DFT results

PET-OMat-S (machine-learned potential) run on zircon-type thulium vanadate, ε_[110] = +1%, uniaxial finished: energy relative to the unstrained cell = 0.330 meV/atom, uniaxial stress, positive in tension = 0.784 GPa
MACE-MPA-0 (machine-learned potential) run on CaAgZn2 (No. 225) finished: volume = 20 Å³ per atom
MACE-MPA-0 (machine-learned potential) run on Ba2AsNbO6 (No. 123) finished: volume = 15 Å³ per atom
DFT (r2SCAN) run on Cr3NiBi4 (No. 164) finished: density of states within about 0.2 eV of the Fermi level = 0.434 states/eV per atom, spin polarisation near the Fermi level = 57.57 %, largest spin moment on one atom = 3.703 μB